- B2 KCl: r2SCAN+rVV10 density 2.38 g/cm³, cohesive energy 3.38 eV/atom [observed: KCl (Fm-3m): cohesive energy 647.67 kJ/mol (enthalpy of atomisation at 298 K); KCl (cubic, Fm-3m): density 1.984 g/cm³ (specific gravity)]
- HgAs₂O₆ (101̄2) [P3̄1m, #162]: band alignment in G0W0 (on r2SCAN's bands) ionisation energy by G0W0 at the most stable face 8.94 eV, electron affinity by G0W0 5.83 eV
- WS₂ containing 10^20.27 Nb atoms/cm³, grown at 1100 °C and anion richness 0.8 (0 = anion-poor, 1 = anion-rich): our DFT code (r2SCAN) (remark: in holes, at the solubility limit) log10 of the doping limit per cm³ 20.87
- TlBF₄ [Pnma, #62]: DD-r2SCANH with spin-orbit coupling theoretical band gap 8.68 eV
- Si-face 3C-SiC(111) terminated with 2/3 F and 1/3 Cl under +1.7% strain: PBEsol (remark: counted from the hydrogen-terminated face) added surface stress -0.385 N/m
- Si: silicon with 1 N and 1 H added, and 3 Si removed, in charge state −2, structure b8916f: r2SCAN energy from the start -2.07 eV
- Sr₂Pt₂H [P6̄m2, #187]: r2SCAN net magnetic moment 0.00 μB per atom
- 1.6-µm-thick Al₄As₃Sb layer doped at 1 × 10¹⁵ cm⁻³: VASP (PBE) (remark: an upper limit) log10 of the tunnelling current at breakdown -20 A/cm²
- Li₂BaO₂ (103) [I4/mcm, #140]: r2SCAN surface energy 0.59 J/m²
- zinc-blende SiC(111) with CN bound to its Si face (strain +2.5%): VASP (PBE) grafting energy 0.351 eV per site, ionisation potential 10.3 eV, electron affinity 9.13 eV
- Co₃ sandwiched between the Ir substrate and the Cu₁ overlayer: PBEsol strain energy of magnet and cap 2.10 J/m²
- NbPtGe [Pnma, #62]: r2SCAN net magnetic moment 0.00 μB per atom
- WSeBr [R3m]: HSE06 theoretical least direct gap 1.84 eV
- Ba₂SiTe₄ [P2₁/m, #11]: HSE06 theoretical band gap 1.77 eV
- Ba3Rh7B6 [F222], (101) surface: r2SCAN work function 3.01 eV
- SrMo₂N₃ [P6̄m2, #187]: r2SCAN+rVV10 net magnetic moment 0.00 μB per atom
- lithium-doped CuInSe₂ with a dopant concentration of 10^18 cm⁻³, grown at 600 °C with anion and copper shares of 1 and 0.76 respectively: VASP (PBEsol) log10 of the holes per cm³ 20.88, acceptor level 0.0386 eV, log10 of the compensating charge per cm³ 19.94, supersaturation -0.676 eV
- pre-perovskite PbTiO3 [I4/m], Tl on Pb's site: r2SCAN, against HSE06's band edges defect's donor level, below the conduction-band bottom 2.37 eV, defect's acceptor level, above the valence-band top 1.14 eV, defect's deepest level, from the nearer band edge 1.14 eV
- Nd₂O₂(CN₂) [P3̄m1, #164]: r2SCAN volume 15.7 Å³ per atom
- TlInF6 [R-3], (01-12) surface, atoms: as cut: r2SCAN+rVV10 semilocal ionisation energy 11.31 eV, semilocal electron affinity 7.84 eV
- Cs₂Pd₃Hg₅ [R3̄m, #166], without spin polarization: r2SCAN formation energy -0.28 eV per atom
- 2H-SnS₂: G0W0@r2SCAN theoretical band gap by G0W0 2.59 eV [observed: band gap 2.3 eV (hexagonal)]
- ScGa₃O₆ [R3, #146]: HSE06 theoretical least direct gap 5.32 eV
- H/Ge₄/H (ne = 5×10¹² cm⁻²): r2SCAN Stark shift of the gap -35 meV, gate voltage 1.28 V, capacitance-equivalent thickness 2.23 nm